Simulation summary

tetragonal zinc hafnium tin oxide Zn3HfSnO7 (I4mm, no. 107) / MACE-MPA-0 (machine-learned potential) / lowest Γ-point phonon frequency excluding acoustic modes (imaginary reported as negative): -244.6 1/cm
tetragonal Al7N5P2 (I-4m2, no. 119) / PET-MAD-S 1.6 (machine-learned potential) / second-order elastic constant C44: 122.2 GPa / Hill-averaged Poisson ratio: 0.268 / Vickers hardness H_V from an empirical formula: 12.96 GPa / longitudinal wave speed c_L in a polycrystal: 9.531 km s⁻¹ / polycrystalline shear wave velocity: 5.367 km s⁻¹ / Debye temperature derived from elastic moduli: 760.6 K
monoclinic Sc8C2N2Se3S (C2/m, no. 12) / BEEF-vdW / computed band gap E_g: 0.0 eV
monoclinic Si2HCl5 (P21/c, no. 14) / PBE0 / computed band gap E_g: 6.9 eV
trigonal niobium titanium molybdenum sulfide NbTiMoS6 (P3m1, no. 156) / MS-PBEl (remark: doubtful: the average over energy may be far from the value at the Fermi level itself, and can even change the other way) / electronic density of states near the Fermi level (within about 0.2 eV): 0.407 states/eV per atom
orthorhombic intermetallic Ni2PtMn (Pmmm, no. 47) / PBEsol+DMFT / maximum long-time d-shell magnetic moment in the paramagnetic phase: 3.453 Bohr magnetons / instantaneous d-shell moment (maximum over sites): 3.635 Bohr magnetons
monoclinic intermetallic Hf3Ta2Co2 (C2/m, no. 12), at a pressure of 4 GPa / r²SCAN / electronic density of states near the Fermi level (within about 0.2 eV): 0.742 states/eV per atom
HfTaS2Te2 (P3m1) / HSE / electronic density of states near the Fermi level (within about 0.2 eV): 0.430 states/eV per atom
tetragonal intermetallic Ti4FeRh (P4/mmm, no. 123) / PET-OMat-S (machine-learned potential) (remark: without LO-TO splitting) / highest optical phonon frequency at Γ: 348 1/cm
rhombohedral HgB2GeO6 (R-3, no. 148), -2.25% biaxial strain parallel to (11-20), zero out-of-plane strain / HSE / computed lowest direct bandgap: 4.341 eV
AlS2 (P-1), on the lattice of GaS2 / DFT-LDA / computed band gap E_g: 1.3 eV
ReW3S4Se4 (Imm2) / HSE06+D3(BJ) / E_f: -0.7 eV per atom